[LDA] w-AlN with 6.25% Hf and 2.08% compensating vacancies on the cation sublattice, (0001) film biaxially strained by +1%, one Al₄₄Hf₃N₄₈ SQS, P reversal in 48 f.u., lowest path found, path unconstrained (remark: not checked against measurements): switching barrier = 77.7 meV per formula unit
[r2SCAN] Hf₀.₅Zr₀.₅O₂ (polar orthorhombic Pca2₁) doped with Ba on 6.25% of the cation sublattice and charge-balanced by vacancies on 3.12% of O sites, (111) film biaxially strained by +2%, one Hf₁₅Zr₁₅Ba₂O₆₂ SQS, P reversal in 32 f.u., lowest path found, path unconstrained (remark: not checked against measurements; the polar phase is strongly distorted; may be too low): switching barrier = 42.8 meV per formula unit
[r2SCAN+rVV10] polar orthorhombic (Pca21) ZrO₂ with Y on 6.25% of the cation sites and Nb on 6.25% of the cation sites, (001) thin film, in-plane biaxial strain +2%, one Zr₂₈Y₂Nb₂O₆₄ quasirandom supercell, homogeneous ferroelectric switching along the polar/spacer layer-exchange path (remark: not checked against measurements; the path passes a structure below both polar states): switching barrier = 12.6 meV per formula unit
[r2SCAN+rVV10] Zn and Hf co-doped wurtzite GaN (16.7% and 16.7% of cation sites, respectively), Ga₃₂Zn₈Hf₈N₄₈ SQS (one configuration), (0001) film strained biaxially by 0%, homogeneous +P to -P or reverse switching through the layered hexagonal structure (remark: not checked against measurements): switching barrier = 373.6 meV per formula unit, energy of the reversed state relative to the start, with the dopants left in place = -3.9 meV per formula unit, spontaneous polarization (half the charge switched along c) = 123.2 μC/cm²